First-principles data

tungsten ditelluride [P6_3/mmc] was studied in HSE06+D3, where its formation energy per atom equals -0.13 eV/atom. When WTe2 (Pmn21) is measured, the formation enthalpy is -38 kJ/mol, or -0.131 eV/atom (single crystal, 298.15 K, fluorine combustion calorimetry). BaCo2Ta8Se8 [P42/m] was studied in PBEsol, where its mass per unit volume equals 6.25 g cm⁻³ and its density of states at the Fermi level equals 0.71 per eV per atom. Within PBE, Os2TiSi [Fm-3m] is found to have a V/N of 13.8 Å³/atom. Within HSE06, ZrV2O6Br2 [P-3m1] is found to have a calculated minimum direct energy gap of 2.84 eV.